rev-vdW-DF2 run on Cl* on Mo(110) with 10.7 pre-adsorbed O* per nm², slab area 1.12 × 10⁻¹⁴ cm² per cell (remark: the layer has a lower arrangement that the search missed) finished: adsorbate net charge from Bader charge analysis = -0.51 e, ΔΦ_ads = 0.04 eV, wavenumber of the stiffest harmonic adsorbate mode = 251 cm^-1